Computed values

Sc3AlH in Pm-3m / r2SCAN / formation energy: -0.39 eV per atom
lithium copper mercury germanide Li₈Cu₃HgGe₄ in P-43m, (110) face / r2SCAN+rVV10 / surface energy: 1.00 J/m²
ytterbium osmium platinum antimonide YbOs₃PtSb₁₂ in R-3 / r2SCAN / magnetic moment: 0.00 μB per atom
CdIn in I41md / r2SCAN / ratio of the second-greatest to the greatest of the three principal plasma energies: 1 / share of sunlight that a flat surface absorbs: 16 % / transmittance of daylight through a film 10 nm thick: 14 % / plasmonic quality −ε1/ε2 at 633 nm: 1.54 / reflectance at 633 nm: 85 % / contrast of the reflectance between polarisations at 633 nm: 4 points
YTcRu intermetallic in Imma, (110) face / r2SCAN / work function: 3.61 eV
CF₂Y₂ in P6₃mc / r2SCAN / magnetic moment: 0.00 μB per atom
La4Sn2O in I4/mmm / r2SCAN / volume: 30.1 Å³ per atom
Cd₃Cu₆Sb₄Se₁₂ in R3 / r2SCAN / density: 5.73 g/cm³ / energy above competing phases: 16 meV/atom / cohesive energy: 3.03 eV/atom
beta-O₃Te / r2SCAN with the gap of HSE06, with independent particles / highest principal refractive index at 450 nm: 2.25
hafnium zirconium nitride Hf₅Zr₂N₂ in C2/m / r2SCAN / density: 11.20 g/cm³ / energy above competing phases: 99 meV/atom / cohesive energy: 6.70 eV/atom / states at Fermi level: 0.86 per eV per atom
cadmium vanadium oxide CdVO₃ in Pnma / r2SCAN+U, with HSE06's ε∞ / static dielectric constant: 9.5
MoTe3O9 in P31c / r2SCAN+rVV10 / density: 5.62 g/cm³ / energy above competing phases: 21 meV/atom / cohesive energy: 4.40 eV/atom
hafnium nitride Hf₄N in Pm-3m / r2SCAN / magnetic moment: 0.00 μB per atom
AcGaO₆SrTi in F-43m, gap: own, wavelength: 266, thickness: 500 / r2SCAN with independent particles and PBE0's gap, at long wavelengths / long-wave refractive index by independent particles: 2.04 / long-wave birefringence by independent particles: 0.000
strontium zirconium oxide Sr₄Zr₃O₁₀ in Pbca / HSE06 / theoretical least direct gap: 5.36 eV
AlLiN₄ in Pmn2₁ / r2SCAN+rVV10 / density: 2.35 g/cm³ / energy above competing phases: 122 meV/atom / cohesive energy: 4.70 eV/atom
copper tantalum niobium telluride Cu₆TaNbTe₈ in F-43m / r2SCAN / shear modulus: 23 GPa / Young's modulus: 57 GPa
CoO(OH) in Pnma / HSE06 / theoretical band gap: 4.09 eV
calcium beryllium silicide Ca₂BeSi₃ in P6/mmm, (20-21) face / r2SCAN / work function: 3.82 eV
LiBO2 in P-4m2 / r2SCAN / formation energy: -2.40 eV per atom; vs experiment: LiBO2 (P21/c): formation enthalpy -1032.2 kJ/mol, or -2.6745 eV/atom (298.15 K)
Ac₃GeSe₂ in Immm / r2SCAN+rVV10 / formation energy: -1.86 eV per atom
rubidium yttrium rhenium nitride Rb₂YReN₄ in Pc / r2SCAN / magnetic moment: 0.00 μB per atom
S₆SbY₆ in R-3, (02-21) face / r2SCAN / work function: 3.03 eV
Ni2Ge in P-62m, (30-32) surface, no spin / r2SCAN / surface energy: 1.59 J/m²